r2SCAN predicts that K16Na16HfO3(TeO3)15 (P3) has a net magnetic moment μ of 0.00 μ_B/atom.

r²SCAN+rVV10 predicts that MnB12S11O54 (P1, No. 1) (remark: the magnetic order is undecided) has a net magnetic moment μ of 0.01 μ_B/atom.

r2SCAN predicts that Cu2SBr (I-42d, No. 122) has a net magnetic moment μ of 0.00 μ_B/atom.

r2SCAN gives VMnFe4Si2 (R-3m, No. 166) a net magnetic moment μ of 0.50 μ_B/atom.

r²SCAN+rVV10 predicts that NbSi (Cmcm, No. 63) has a net magnetic moment μ of 0.00 μ_B/atom.

r²SCAN+rVV10 gives umangite (Cu3Se2) (remark: the magnetic order is undecided) a net magnetic moment μ of 0.11 μ_B/atom.

r2SCAN gives Zn2SiO4 (I-42d) a net magnetic moment μ of 0.00 μ_B/atom.

r²SCAN+rVV10 predicts that BaYTl2 (P4/mmm) has a net magnetic moment μ of 0.00 μ_B/atom.